rev-vdW-DF2 gives the reaction MoCp2Cl2* + BH2* → MoCp2Cl* + BH2Cl* on Mo(110) (remark: this method missed its lab check; the barrier may be far too high, as the path may not begin at the reactant's lowest pose) an activation barrier from reactants adsorbed at infinite separation of 1.74 eV.

RPBE//rev-vdW-DF2 gives the reaction CH3N(C)CH3* + O* → CH3N(C)CH2* + OH* on the Ru(0001) surface an activation barrier from reactants adsorbed at infinite separation of 1.62 eV.